Calculated properties

With PBEsol on HSE06 geometries, we obtain for the V_N-In_Ga complex in gallium nitride (charge +2, spin 1/2, about Cs symmetry, nucleus: N with 3 Ga at 1.92 to 1.95 Å and 1 In at 2.11 Å, 2.11 Å from the atom with the most spin) an isotropic ¹⁴N hyperfine coupling a of 4.13 MHz, an axial ¹⁴N hyperfine coupling b (A∥ = a + 2b) of 2.48 MHz, a quadrupole coupling eQVzz/h of ¹⁴N of 0.71 MHz and a net spin on the atom (in its Voronoi cell) of 0.049 electrons.
Calculations on gaseous GeH4 (name: germane) with binary-encounter-Bethe (BEB) theory on G0W0 levels//ωB97X-D3(BJ) (remark: not checked against measurements) yield a total electron-impact ionization cross section at 15 eV of 0.820 Å², a total electron-impact ionization cross section at 20 eV of 2.29 Å², a total electron-impact ionization cross section at 30 eV of 4.17 Å², a total electron-impact ionization cross section at 50 eV of 5.25 Å², a total electron-impact ionization cross section at 70 eV of 5.24 Å² and a total electron-impact ionization cross section at 100 eV of 4.83 Å².
Calculations on an O atom (in a molecule with no bond to the surface; bonded to H and O; donating an H bond to O; one of 2 alike) of intact adsorbed H2O2 on (101)-oriented α-cristobalite SiO2 with surface concentrations of 2.4 × 10¹⁴ OSi(CH3)3/cm² and 2.4 × 10¹⁴ OH/cm² (surface coverage 0.61 nm⁻²) with r²SCAN ΔSCF on r²SCAN+rVV10 geometries (remark: its lab check passed, but had no case like this; one of several forms of this termination; at best metastable, as a reacted form is lower) yield an initial-state part of the O 1s shift (relative to the substrate's own line) of 0.92 eV.
Calculations on the etch step *Ga + *AsH + HF(g) + NH3(g) → *Ga-F + *AsH-H + NH3(g) (HF splitting its H-F bond over Ga and AsH, with NH3 as the proton's relay) on GaAs(110), with one OH on each top Ga and one H on each top As (1.35 nm² cell) with transition-state theory on r²SCAN+rVV10 (remark: not checked against measurements; the products lie above the transition state; the surface is metastable, as it has a lower form) yield a log10 of the rate constant of crossing the barrier in s⁻¹ (from an intermediate, 25 °C) of -17.5, a log10 of the rate constant of crossing the barrier in s⁻¹ (from an intermediate, 250 °C) of -3.5 and a log10 of the rate constant of crossing the barrier in s⁻¹ (from an intermediate, 600 °C) of 4.0.
With RPBE//r²SCAN+rVV10, we obtain for the reaction Al* + F* + HI(g) → AlI* + HF(g) at a top Al atom (originally bonded to 5 F) on α-AlF3(11-20) surface (periodic surface cell, 1.39 nm² in area) (remark: not checked against measurements) a reaction energy of the ligand's uptake of 0.57 eV.
With GGA-PBEsol, we obtain for Al substitutional for W at the C11b WSi2 (211) twin boundary (area per solute atom of 0.85 nm²) (remark: not checked against measurements) a segregation energy from a substitutional site in bulk WSi2 (negative if bound) (most stable site) of -1.28 eV.
With LAK on r²SCAN geometries, we obtain for an O atom (bonded to 4 In; 3.84 Å from the defect) at an O vacancy holding one H (charge -1; as H on metal; the missing O was bonded to 3 In; nearest metals In at 1.7 Å, In at 1.9 Å, In at 2.2 Å, In at 3.3 Å and In at 3.7 Å) in In2O3 in the amorphous state (remark: such values missed their lab check; a learned potential made the glass; the structure isn't a minimum in HSE06; it may ionize in a larger cell; metals trap two of the electrons, and in HSE06 such forms are almost never as stable as charge +1) a quadrupole coupling C_Q of ¹⁷O of -1.85 MHz.
With r²SCAN+rVV10, we obtain for the etch step (*Ge)Si(OH)3 + HCl(g) → *GeH + SiCl(OH)3(g) (HCl breaking the last Si-Ge back bond) on H-covered Ge(111) with one adatom bound to each topmost Ge (simulation box with 1.25 nm² in-plane area) (remark: its k-points omit Γ, so the gap may be too wide) a lowest unoccupied level of the slab (after the step, with any gaseous product gone, relative to vacuum) of -3.20 eV.